Task: estimate the r2SCAN result for the Si–C complex (Si_C–C_i) in 4H-SiC (P63mc, No. 186) (4H host, defect of charge 0 at the C site having 4 Si atoms 1.89 Å away) (remark: such values missed their lab check).
Answer: initial-state ΔBE(C 1s) vs. defect-free crystal (single atom at r = 3.4 Å from defect center) 0.00 eV, initial-state ΔBE(C 1s) vs. defect-free crystal (single atom at r = 3.6 Å from defect center) 0.15 eV, initial-state ΔBE(C 1s) vs. defect-free crystal (single atom at r = 3.9 Å from defect center) 0.35 eV and initial-state ΔBE(C 1s) vs. defect-free crystal (single atom at r = 4.2 Å from defect center) 0.31 eV